First-principles data

Calculations on CaBi2O4 [Imma] with r²SCAN yield a V_zz(Ca) of -0.71 ×10²¹ V/m², a η_Q(Ca) of 0.79, a magnitude of C_Q(Ca) of 0.702 MHz and a max. NQR freq. (Ca) of 0.140 MHz.

Calculations on AcCrUO6 [P-31c] with r2SCAN+U yield an E_above_hull of 8 meV/atom and a density ρ of 7.50 g/cm³.

With r²SCAN, we obtain for Sr2NiSbN [P4/mmm] a V_zz(Sr) of 6.95 ×10²¹ V/m², a η_Q(Sr) of 0.31, a magnitude of C_Q(Sr) of 51.2 MHz, a max. NQR freq. (Sr) of 8.47 MHz, a V_zz(Ni) of -1.35 ×10²¹ V/m² and a η_Q(Ni) of 0.00.

With r²SCAN, we obtain for LaHfGe3 [P63/mmc] an average atomic basin volume of lanthanum from Bader analysis of 22.3 Å3, an average atomic basin volume of hafnium from Bader analysis of 15.4 Å3 and an average atomic basin volume of germanium from Bader analysis of 23.9 Å3.

Calculations on C9H13AgBr2N4S [P-1] with r2SCAN+rVV10 yield an energy separation ΔE to the next valence band of 0.02 eV.

Calculations on BaPbCr2O8 [C2/m] with r²SCAN yield a shortest Cr–O distance of 1.63 angstrom, a shortest Pb–O distance of 2.50 angstrom and a shortest Ba–O distance of 2.70 angstrom.

With r²SCAN, we obtain for V2MoIr [P4/mmm] a total magnetic moment per atom of 0.21 μB/atom.

Calculations on La3InTe2 [Immm] with r2SCAN+rVV10 (remark: metallic, and in good metals electrons carry most of the heat) yield a Pugh ratio (K/G) of 1.98, a longitudinal sound velocity v_L of 3.76 km/s, a transverse sound velocity of 2.07 km/s, an average sound velocity of 2.30 km/s, a θ_Debye of 211 K and an amorphous limit of the lattice thermal conductivity of 0.42 W/m·K.

With r²SCAN, we obtain for Mg2RhIr [Fm-3m] a N(E_F) with SOC of 0.64 per eV per atom and a cohesive energy E_c including the spin-orbit interaction of 4.13 eV atom⁻¹.

With r²SCAN, we obtain for MgRhAuZn [Pmmm] a V_zz(Zn) of 3.37 ×10²¹ V/m², a η_Q(Zn) of 0.41, a magnitude of C_Q(Zn) of 9.95 MHz and a max. NQR freq. (Zn) of 2.89 MHz.

With r²SCAN, we obtain for La2Cu2O5 [P-1] a C45 of -2.9 GPa, a C46 of 7.0 GPa and a C56 of -2.5 GPa.

With r²SCAN, we obtain for LaAcO2Te [I4mm] an electron DOS effective mass of 0.75 m_0, a conduction-band effective DOS at 300 K of 1.6e+19 cm⁻³, a spacing of the two lowest CBs of 0.24 eV, an effective mass of a hole (m*_h) of 0.61 m_0, a valence-band density-of-states effective mass of 3.7 m_0 and an effective density of states in the valence band at 300 K of 1.8e+20 cm⁻³.